PBEsol run on Rb2MgZn2Se4 [C2/m] finished: electron effective mass = 0.18 m0
PBEsol run on CuScBaSe3 [Cmcm] finished: electron effective mass = 0.67 m0
r2SCAN run on HgZn2S3 [Fdd2] finished: electron effective mass = 0.15 m0
r2SCAN+rVV10 run on SnAt2 [P6_3mc] finished: electron effective mass = 0.20 m0
LDA run on Ga4Se3S [Cm] finished: electron effective mass = 0.13 m0
r2SCAN+D3(BJ)-ATM run on GeBiTe3 [P-31m], nanosheet, 2 layers finished: electron effective mass = 0.12 m0
r2SCAN run on AuSrP [Cmc2_1] finished: electron effective mass = 0.32 m0
TASK run on magnesium orthogermanate [Pbam] finished: electron effective mass = 0.40 m0
r2SCAN run on Al8Ga2P4SbAs5 [C2] finished: electron effective mass = 0.39 m0
optPBE-vdW run on K2LaReN4 [I-4] finished: electron effective mass = 0.93 m0
LDA run on SnZnKCs [Ama2] finished: electron effective mass = 0.21 m0
LDA run on GaYI4 [C2/m], nanosheet, 2 layers (remark: doubtful: the result may have an error that comes from the set-up or the analysis) finished: electron effective mass = 0.55 m0
rVV10 run on Sb6S4Te5 [Cm], nanosheet, 2 layers finished: electron effective mass = 0.13 m0
LDA run on Mg4CaSrAs2P2 [Cmmm] finished: electron effective mass = 0.28 m0
r2SCAN run on tungsten(IV) telluride [P-6m2], nanosheet, 3 layers finished: electron effective mass = 0.30 m0
GLLB-SC run on ZrTl2Cl4Br2 [C2/m] finished: electron effective mass = 2.15 m0
LDA run on Zr2PtS6 [C2/m] finished: electron effective mass = 0.96 m0
PBEsol run on Zn2Cd3S2Se3 [R3m] finished: electron effective mass = 0.08 m0
LDA run on ZrCu3NaTe2S2 [Cmm2] (remark: doubtful) finished: electron effective mass = 0.72 m0
LDA run on SnMgGe2O6 [R3] finished: electron effective mass = 0.30 m0
LDA (VWN) run on LaPtI [P-3m1] finished: electron effective mass = 1.17 m0
r2SCAN run on BiSr8Sb2AsBr4 [Pm] finished: electron effective mass = 0.28 m0
HSE06 run on CaBaAs2 [P-6m2] finished: electron effective mass = 0.21 m0
r2SCAN run on BiIr4As3S4 [R3] finished: electron effective mass = 0.81 m0